Simulation summary

Cd$_{2}$Hg$_{2}$S$_{3}$Se (Pm, #6), (010) in-plane biaxial strain of -1.5% by GGA-PBEsol → E$_{strain}$ 3.089 meV atom⁻¹, average in-plane stress (tensile positive) -1.216 GPa